Compound & Space group & System & Functional & Result \\
\hline
FeGa & R-3m & Si_Ga center (site 1 of 3), substitution level 1/13 & DFT (PBEsol) & density of states within about 0.4 eV of the Fermi level 0.776 states/eV per atom; spin polarisation near the Fermi level -30.52 %; net spin moment of the cell 21.83 μB; largest spin moment on one atom 1.977 μB \\
VRuIr6 & P4/mmm & - & r2SCAN+SOC & density of states within about 0.4 eV of the Fermi level 0.887 states/eV per atom \\
Y4Ag & I4/m & - & r2SCAN+SOC & density of states within about 0.4 eV of the Fermi level 1.248 states/eV per atom \\
Y4C2Te & P2_1/m & neutral V_Y center (14-fold site), 28 atoms per supercell & DFT (r2SCAN) & density of states within about 0.4 eV of the Fermi level 0.421 states/eV per atom \\
1T-vanadium diselenide & P-3m1 & La_V center, substitution level 1/9 & DFT (r2SCAN) & density of states within about 0.4 eV of the Fermi level 0.549 states/eV per atom; spin polarisation near the Fermi level 65.00 %; net spin moment of the cell 8.008 μB; largest spin moment on one atom 1.558 μB \\
Mg2Pd9Au & P4/mmm & Ni_Au center, substitution level 1/4 & r2SCAN+rVV10 & density of states within about 0.4 eV of the Fermi level 0.820 states/eV per atom; spin polarisation near the Fermi level -7.03 %; largest spin moment on one atom 1.128 μB \\
MnFe2Co2Ni7 & P-4m2 & neutral C interstitial, 48-atom cell & DFT (r2SCAN) & density of states within about 0.4 eV of the Fermi level 0.532 states/eV per atom; spin polarisation near the Fermi level -39.95 %; net spin moment of the cell 69.44 μB; largest spin moment on one atom 3.582 μB \\
Ir2Pt6GeSi7 & Pm & - & HISS & density of states within about 0.4 eV of the Fermi level 0.147 states/eV per atom \\